Calculated properties

At the r2SCAN and HSE06 level, Mn2AlCr3S8 (R-3m, no. 166) shows an electronic dielectric constant of 6.89, an ε0 − ε∞ of 3.13, a real part of the refractive index of 2.62, a refractive index anisotropy (Δn) of 0.079, a normal-incidence reflectance below the band gap of 0.201 and an electronic polarizability of 40.9 Å³ per formula unit.